Simulation summary

Compound, Symmetry, Method, Distance to the next valence band [eV]
BaN4Ta2, "Cc, No. 9", r²SCAN, 0.05
β-HgI2O6, -, r²SCAN+rVV10, 0.12
C10H4O9Sr2, "C2/c, No. 15", r²SCAN+rVV10, 0.00
SrCdGa4O8, Imm2, r²SCAN, 0.01
Li4O6SbTl, "C2/m, No. 12", r²SCAN, 0.33
C7H7NO3, "P-1, No. 2", r²SCAN+rVV10, 0.17
C7H5N, "Pc, No. 7", r²SCAN+rVV10, 0.00
C8H6F3N5O2, "P-1, No. 2", r²SCAN+rVV10, 0.01
C9H21AuBr5P, Cc, r²SCAN+rVV10, 0.00
Cl6CsHgSb, "P312, No. 149", r²SCAN+rVV10, 0.71
(NH4)2InF5, C2/c, r²SCAN+rVV10, 0.00
BaBr4Pt, "I-4m2, No. 119", r²SCAN+rVV10, 0.00
Br6GeNa2Sn, "R3, No. 146", r²SCAN+rVV10, 0.99
Rb2SrCd2S4, C2/m, r²SCAN+rVV10, 0.06
SnNb2O6, R3, r²SCAN, 0.14
N2Te3Y4, "Pnna, No. 52", r²SCAN+rVV10, 0.15